Simulation summary

Task: estimate the r2SCAN meta-GGA result for MoMnIrSi (F-43m).
Answer: abs(m_spin) on Mo (SOC) 0.80 μB, abs(m_spin) on Mn (SOC) 3.03 μB and total spin moment M_spin with spin–orbit coupling (SOC) 2.08 μB per formula unit